Calculations on SrCaTeO<sub>5</sub> (P1) with PBEsol yield a ΔE<sub>f</sub> of -2.2 eV/atom.
With mBEEF, we obtain for Ag2MnSiSe4 (I-4) (remark: doubtful: it includes the strain energy of another functional's geometry) a ΔE<sub>f</sub> of -0.5 eV/atom.
With PBEsol+D3, we obtain for BiInO<sub>3</sub> (Pnma) a ΔE<sub>f</sub> of -1.5 eV/atom.
With r²SCAN, we obtain for RuNi<sub>2</sub>Ge<sub>4</sub> (R-3m) a ΔE<sub>f</sub> of -0.1 eV/atom.
Calculations on CaCrS<sub>2</sub> (P4/nmm) with r²SCAN yield a ΔE<sub>f</sub> of -1.4 eV/atom.
With PBEsol, we obtain for MnFe<sub>3</sub>Co<sub>3</sub>Pt (P4mm) (remark: not the ground state) a ΔE<sub>f</sub> of 0.0 eV/atom.
With r²SCAN, we obtain for Mg<sub>2</sub>CdZn<sub>4</sub>O<sub>7</sub> (R3m) a ΔE<sub>f</sub> of -1.9 eV/atom.
With PBEsol, we obtain for VRh<sub>8</sub> (I4/mmm) a ΔE<sub>f</sub> of -0.2 eV/atom.
Calculations on Sn<sub>4</sub>Cd<sub>2</sub>S<sub>3</sub>Te<sub>3</sub> (P3m1) with r²SCAN yield a ΔE<sub>f</sub> of -0.4 eV/atom.
With WC, we obtain for MgMnBr6 (P312) a ΔE<sub>f</sub> of -0.9 eV/atom.
Calculations on Nb<sub>2</sub>Ru<sub>3</sub> (I4/mmm) with rMS-RPBEl (remark: doubtful: it includes the strain energy of another functional's geometry) yield a ΔE<sub>f</sub> of -0.2 eV/atom.
With LDA, we obtain for Ir2NiCuAl2 (P4mm) (remark: doubtful: it includes the strain energy of another functional's geometry) a ΔE<sub>f</sub> of -0.5 eV/atom.
With PET-OMat-S (machine-learned potential), we obtain for Ta<sub>2</sub>Rh<sub>3</sub> (I4/mmm) a ΔE<sub>f</sub> of -0.5 eV/atom.
With PBEsol, we obtain for RbLiAgF6 (P-31c) a ΔE<sub>f</sub> of -1.8 eV/atom.
Calculations on Cu<sub>2</sub>NCl (P-6m2) with rev-vdW-DF2 yield a ΔE<sub>f</sub> of 0.4 eV/atom.
With HSE06, we obtain for Sc2IrCu (Fm-3m) a ΔE<sub>f</sub> of -0.8 eV/atom.